* 4H-silicon carbide, Ga substitutional on C, 4H polytype, hexagonal (h) C site, neutral, 1 unpaired electron, 1e20 defects/cm³, 300 K, relaxation-time approximation: r²SCAN + T-matrix and Boltzmann transport (remark: this method missed its lab check; leaves out scattering by the defect's spin or reorientation; rough, as its electronic state depends on the k-points) phonon frequency (below which 50% of the heat is carried) 2.4 THz, phonon mean free path (below which 50% of the heat is carried) 1500 nm
* monoclinic HfO2 (P21/c), interstitial F, charge -1, no free-carrier scattering, 1e20 defects/cm³, 300 K, relaxation-time approximation: HSE06 (partly with r²SCAN force constants) + T-matrix and Boltzmann transport (remark: the same calculation in r2SCAN missed its lab check on dopants that give free carriers; the defect's scattering is probably a little low; the host's anharmonic force constants fit less well than usual) phonon frequency (below which 50% of the heat is carried) 2.2 THz, phonon mean free path (below which 50% of the heat is carried) 34 nm